Simulation summary

Ni$_{2}$AuIn$_{2}$ (P4/mbm), mercury dopant on an indium site (Hg$_{\mathrm{In}}$), 1 in 12 | HSE | N(E) within ~0.4 eV of E$_{F}$ 0.358 states/eV per atom
Mg$_{13}$Ag$_{2}$ (P$\bar{1}$), lead dopant on a silver site (Pb$_{\mathrm{Ag}}$), 1 in 6 | GGA-PBEsol (remark: doubtful: it relaxed to a cell whose proportions differ from the given one's by over 8%) | substitution energy 0.6 eV
HfV$_{6}$Ga$_{6}$ (Immm), neutral gallium-on-vanadium antisite defect (Ga$_{\mathrm{V}}$) (site 1 of 2), 26-atom cell, from the pure elements | r²SCAN | E$_{form}$ -0.1 eV
Fe$_{6}$Co$_{5}$Ni (P$\bar{3}$m1) | r²SCAN | cell volume per atom 11 Å³ per atom
Fe$_{8}$Co$_{5}$Ni$_{3}$ (P4mm) | GGA-PBEsol | E$_{form}$ 0.0 eV per atom
Hf$_{2}$ZrNi (P4/mmm), (110) facet, 4.5 Å film | GGA-PBEsol | N(E) within ~0.2 eV of E$_{F}$ 1.088 states/eV per atom
Heusler Ni$_{2}$MnIn, (110) facet, 6.3 Å film | GGA-PBEsol | total magnetic moment per atom 1.1 μB per atom
B3As2Sb (I-4m2), P substituting for As, 1 in 10 | GGA-PBEsol | calculated largest gap near E$_{F}$ 0.732 eV | calculated E$_{LUMO}$ − E$_{HOMO}$ 0.732 eV
thortveitite-type scandium pyrogermanate, boron dopant on a germanium site (B$_{\mathrm{Ge}}$), 1 in 6 | PET-OMat-S (machine-learned potential) | substitution energy 0.6 eV
Hf$_{2}$ZrSnS$_{8}$ (C2/m) | HSE12 | conduction-band effective mass 0.54 mₑ
GaTeSiAs (P3m1), 2D form, 1 layer | vdW-DF-C09 (remark: doubtful) | electron affinity χ 4.1 eV
W2Mo3, (110) film, about 9 Å thick, with Co for the outermost Mo | HSE (remark: doubtful: the result may owe much to the strain of another method's geometry) | total magnetic moment per atom 0.6 μB per atom
RhNbSe$_{2}$Te$_{2}$ (Pm), 2D form, 2 layers | r2SCAN+D3(BJ) | N(E) within ~0.2 eV of E$_{F}$ 0.123 states/eV per atom
Hg$_{2}$GeSiP$_{4}$ (I$\bar{4}$) | GGA-PBEsol | bulk modulus 80 GPa
Cd$_{3}$O$_{2}$Cl$_{2}$ (P2$_{1}$/c) | r²SCAN | E$_{form}$ -1.3 eV per atom
Ag2CdGeSeTe3 (Cm) | SevenNet-0 (machine-learned potential) | cell volume per atom 32 Å³ per atom
Zr$_{6}$VSb$_{2}$ (P31m), lead dopant on an antimony site (Pb$_{\mathrm{Sb}}$), 1 in 6 | MS-PBEl | N(E) within ~0.4 eV of E$_{F}$ 0.873 states/eV per atom
Y$_{2}$ZrAs$_{3}$ (I4/mmm), (110) facet, 11.2 Å film | HSE (remark: doubtful: it includes the strain energy of another functional's geometry) | specific surface energy 0.6 J m-2
Pt$_{8}$Si (I4/mmm) | vdW-DF-C09 | N(E) within ~0.4 eV of E$_{F}$ 0.907 states/eV per atom
Ba$_{5}$SrO$_{6}$ (C2/m) | HSE | lattice constant a 6.703 Å | unit-cell parameter b 11.61 Å | c lattice constant 6.693 Å | mass per unit volume 5.885 g/cm3 | mean distance to the closest neighbouring atom 2.680 Å | conventional-cell β 109.5 deg
SrCaF$_{2}$ (R$\bar{3}$m) | SOGGA (remark: doubtful: it includes the strain energy of another functional's geometry) | E$_{form}$ -2.8 eV per atom
Sn3Te4 (R-3m) | DFT-LDA | N(E) within ~0.4 eV of E$_{F}$ 0.503 states/eV per atom
FeRhCo$_{2}$ (I$\bar{4}$m2), (100) facet, 3.6 Å film | r²SCAN | electron work function 4.4 eV
SnGeS3 (P21/c) | rVV10 | hole effective mass (harmonic mean over directions) 0.777 mₑ